We ran r²SCAN+rVV10 on Fm-3m CaTe(100) on Fm-3m KCl(100) and found that its work of separation (WoS) is 0.536 J m⁻², its shortest film–substrate distance is 3.03 Å and its interface dipole Δ is 1.93 eV.